r²SCAN predicts that tetragonal Co4PtAl5 [P4/mmm] has an average Bader volume per Co atom of 18.1 Å^3, an average Bader volume per Pt atom of 22.3 Å^3 and an average Bader volume per Al atom of 5.2 Å^3.

r2SCAN+rVV10 predicts that rhombohedral La2GeTe [R-3m] has a Fermi-level density of states g(E_F) in the presence of SOC of 0.10 per eV per atom.

r²SCAN gives zircon-type ZrSiO4 a number of electrons in occupied 4d states per Zr atom of 1.7, a zirconium 4d band centre (filled states only, valence band top at zero) of -3.42 eV, a number of electrons in occupied 3p states per Si atom of 0.8, a silicon 3p band centre (filled states only, valence band top at zero) of -4.14 eV, a number of electrons in occupied 2p states per O atom of 5.0 and an oxygen 2p band centre (filled states only, valence band top at zero) of -2.55 eV.

r2SCAN+rVV10 shifted to the HSE06 gap gives triclinic C4H6Cl4N2Te [P-1] a static refractive index n(0) of 1.84, an ion-clamped dielectric constant of 3.39, an optical constant n at 589 nm of 1.89, a Δn(λ → ∞) of 0.097, a birefringence at 589 nm of 0.125 and an Abbe number V_d of 22.